Computed values

lone Ag atom adsorbed on Ni(111) with both in-plane lattice constants expanded by 1.5% / RPBE / shortest distance to an Ni atom at the transition state of the lowest-barrier hop: 2.57 Å / saddle-point height over the outermost atom of the clean surface, lowest-energy hopping path: 2.17 Å / Bader charge at the transition state of the lowest-barrier hop: 0.04 e / magnitude of the adatom's Hirshfeld magnetic moment (spin only) at the easiest hop's transition state: 0.00 μ_B